Calculations on orthorhombic perovskite ZrSrO3 (Pnma, #62) ((100)-plane biaxial strain: +3%, cell clamped out of plane) with rigid-ion Morse (force field) yield a strain energy per atom of 26.00 meV per atom and a mean in-plane normal stress in the tension-positive convention of 9.179 GPa.
Calculations on Cs2Rh2NiS4 (Cmme) (-2.4% biaxial strain in the (001) plane) with DFT (r2SCAN) yield a strain energy per atom of 6.497 meV per atom and a mean in-plane normal stress in the tension-positive convention of -1.692 GPa.
Calculations on BaSe2Mo2O11 (Cmc2_1, #36) (biaxially strained by +2.25% in the (010) plane) with DFT (PBEsol) yield a strain energy per atom of 4.506 meV per atom and a mean in-plane normal stress in the tension-positive convention of 2.227 GPa.
Calculations on ZnPb2S2Se (Cmc2_1, #36) ((001)-plane biaxial strain: -1.5%, cell clamped out of plane) with PET-OMAD-S (machine-learned potential) yield a strain energy per atom of 3.698 meV per atom and a mean in-plane normal stress in the tension-positive convention of -1.491 GPa.